A surface Hf atom (bonded to 6 O, and to C of the adsorbate; 3.8 Å below the adsorbate-free surface's top heavy atom) beside intact adsorbed CF2 on amorphous HfO2 with 6.7 OH per nm² (coverage 0.84 per nm²) was studied in r2SCAN ΔSCF on r2SCAN+rVV10 geometries (remark: its lab check passed, but had no case like this; one small patch, and a learned potential made the glass; partly dissociated, with a bond stretched by over 18%; at best metastable, as a reacted form is lower; a bond of the surface opens; less sure for a transition metal in a compound), where its ΔEB(Hf 4f7/2) relative to the substrate line equals -0.01 eV, its initial-state contribution to the Hf 4f7/2 core-level shift relative to the substrate peak equals -0.02 eV and its final-state contribution to the Hf 4f7/2 core-level shift relative to the substrate peak equals 0.01 eV.